| formula | system | functional | remark | undoped-host energy of the Γ–Z conduction valley 0.33 of the way from Γ toward Z, measured from the CBM [eV] | Δ energy of the conduction valley 0.33 of the way from Γ to Z above the CBM, doped vs. undoped [eV] |
|---|---|---|---|---|---|
| P-4m2 phase of Si3Ge with thallium substituted for 2.08% of its silicon atoms (7.5×10²⁰ dopants per cm³) | ordered alloy, periodic neutral dopants, site beside 2 Si and 2 Ge, undoped r2SCAN lattice, site symmetry mm2, no SOC | TASK on r2SCAN geometries | not checked against measurements; another form is close in energy, and other methods may prefer it | 0.254 | -0.002 |
| P-4m2 phase of Si3Ge with tin substituted for 1.04% of its silicon atoms (3.8×10²⁰ dopants per cm³) | ordered alloy, periodic neutral dopants, site beside 2 Si and 2 Ge, undoped r2SCAN lattice, site symmetry mm2, no SOC | HSE06 on r2SCAN geometries | not checked against measurements; another form is close in energy, and other methods may prefer it | 0.180 | 0.001 |